Simulation summary

Y3ScBiTe3 (space group Amm2) / r²SCAN / mean distance from Y to its 6 nearest neighbours 3.089 Å
La3Y2Bi4Sb (space group Imm2) / r²SCAN / mean distance from Y to its 6 nearest neighbours 3.224 Å
LaYSc2Cu4O8 (space group C2/m) / r²SCAN / mean distance from Y to its 6 nearest neighbours 2.243 Å / mean distance from La to its 6 nearest neighbours 2.368 Å
YWN3 (space group C2/c) / HSE06 / mean distance from Y to its 6 nearest neighbours 2.394 Å